- Ru6Nb2TaTi3(10-10) surface in #164, 7.6 Å thick film: DFT-HSE06 theoretical band gap 0.00 eV